First-principles data

Task: estimate the r2SCAN+rVV10 result for Ta₂WMoS₈ (space group P3m1).
Answer: lattice parameter a 3.249 Å and lattice parameter c 24.70 Å

Q: What does HSE give for the (010) facet of YBiO₄ (space group C2/c) (thickness t = 16.6 Å)?
A: The ionization energy is 8.23 eV.

Q: What does HSE give for the (110) facet of CaInBr₃ (space group Cmcm) (thickness t = 8.0 Å)?
A: The average distance from each atom to its closest neighbor is 2.886 Å, the slab thickness between the outermost nuclei is 6.876 Å and the separation of the closest pair of atoms is 2.803 Å.

Q: What does GGA-PBEsol give for a neutral vacant iron site (VFe) in Fe₂Pd (space group Fd3̄m) (24-site supercell, μ_Pd at the Pd-rich limit)?
A: The defect formation enthalpy ΔHf is 1.15 eV.